First-principles data

Within r2SCAN, polar orthorhombic (Pca21) ZrO2 with La on 6.25% of the cation sites and compensating vacancies on 1.56% of the O sites (clamped to the polar phase's (111) plane at -2% biaxial strain, in its own lowest orientation, one quasi-random Zr30La2O63 cell) (remark: not checked against measurements) is found to have a film energy relative to the polar orthorhombic phase (Pca2_1) film of -0.7 meV per formula unit.

Within HSE06 on r²SCAN+rVV10 geometries, t-phase HfO₂ (P42/nmc) with 6.25% Ca (cation-site basis) and 3.12% compensating O vacancies (O-site basis) (in-plane lattice fixed to the polar phase's (001) plane at +2% biaxial strain, most stable orientation of this phase, one Hf₃₀Ca₂O₆₂ special quasirandom structure) (remark: the same calculation in r2SCAN+rVV10 missed its lab check; the tetragonal cell is distorted, and is tetragonal only on average) is found to have a film energy relative to the polar orthorhombic phase (Pca2_1) film of 3.6 meV per formula unit.

Within r2SCAN, t-phase HfO₂ (P42/nmc) with 6.25% Gd (cation-site basis) and 1.56% compensating O vacancies (O-site basis) (in-plane lattice fixed to the polar phase's (111) plane at -2% biaxial strain, most stable orientation of this phase, one Hf₃₀Gd₂O₆₃ special quasirandom structure) (remark: the same calculation in r2SCAN+rVV10 missed its lab check; the tetragonal cell is distorted, and is tetragonal only on average) is found to have a film energy relative to the polar orthorhombic phase (Pca2_1) film of 0.3 meV per formula unit.

Within r²SCAN+rVV10, Sn-substituted HfO₂ with the tetragonal P42/nmc structure and an Sn cation fraction of 6.25% (in-plane lattice fixed to the polar phase's (111) plane at +2% biaxial strain, most stable orientation of this phase, one Hf₃₀Sn₂O₆₄ special quasirandom structure) (remark: this method missed its lab check; the tetragonal cell is distorted, and is tetragonal only on average) is found to have a film energy relative to the polar orthorhombic phase (Pca2_1) film of 45.8 meV per formula unit.